## ordered GaSe0.5S0.5 (space group P3m1, #156), [1-100] axis strained uniaxially by +3%
PBE+D3(BJ) results
avg. transverse strain εT: -0.696 %

## SnSi2Ge3 (space group P3m1, #156), [1-100] axis strained uniaxially by -0.5%
PBEsol results
avg. transverse strain εT: 0.100 %

## Ga5InAs6 (space group P3m1, #156), [0001] axis strained uniaxially by -3%
PBEsol results
avg. transverse strain εT: 0.556 %

## ordered Ba0.5Sr0.5HfO3 (space group P4/mmm, #123), [110] axis strained uniaxially by -2.4%
PBEsol results
avg. transverse strain εT: 0.463 %

## NbZrPb2O6 (space group P4/mmm, #123), [110] axis strained uniaxially by +3%
PBEsol results
avg. transverse strain εT: -1.073 %

## NbTaLiAgO6 (space group R3, #146), [0001] axis strained uniaxially by +1%
PBE results
avg. transverse strain εT: -0.252 %

## CoCdO2 (space group P-4m2, #115), [110] axis strained uniaxially by -1%
PBEsol results
avg. transverse strain εT: 0.474 %

## InGaAlN3 (space group P3m1), +3.6% uniaxial strain along [11-20]
PBEsol results
avg. transverse strain εT: -0.965 %